Calculated properties

Task: estimate the GGA-PBEsol result for LaZrBi in P4/nmm.
Answer: density of states within about 0.2 eV of the Fermi level 1.021 states/eV per atom, shear modulus (Hill average) 27.40 GPa, Young's modulus (Hill average) 73.14 GPa, elastic constant C11 94.03 GPa, elastic constant C12 70.48 GPa and elastic constant C13 52.48 GPa

Task: estimate the SOGGA result for NiAs-type PtSn in P63/mmc.
Answer: density of states within about 0.2 eV of the Fermi level 0.355 states/eV per atom and mean Fermi velocity 10.49 10⁵ m/s